According to r²SCAN, magnesium at the coincidence-lattice interface of aluminum (111) with the titanium-terminated (111) face of TiN (solute at its lowest-energy site, one per 0.90 nm², with TiN strained -1.7% and -1.7% to fit a 13:12 surface-cell match at 16.1° rotation) (remark: an idealized interface, with no sites tried inside the TiN) has a shortest Mg-Al distance from the solute of 2.79 Å, a Hirshfeld magnetic moment of the Mg solute of 0.00 μB and a Voronoi volume of the Mg solute of 17.0 Å³.

At the r²SCAN level, the Σ5 (310)[001] symmetric tilt coincidence-site-lattice boundary in CsCl-type RuAl with Mg occupying the Al site (optimal segregation site, A = 0.84 nm² per solute atom) shows a shortest Mg-Al distance from the solute of 2.59 Å, a shortest Mg-Ru distance from the solute of 2.59 Å, a Bader charge of the Mg solute of 1.59 e and a Voronoi volume of the Mg solute of 16.0 Å³.